Computed values

## YRh2Sn intermetallic (P63/mmc, #194), (10-10)-oriented surface, 3.8 Å slab
r²SCAN+D3(BJ) results
workfunction: 3.5 eV

## O4S3Y4 (Amm2, #38), O-site As (AsO) (site 2 of 3), substitution level 1/12
rev-vdW-DF2 results
remark: doubtful
total spin magnetic moment of the cell: 0.110 μ_B
largest atomic spin magnetic moment: 0.036 μ_B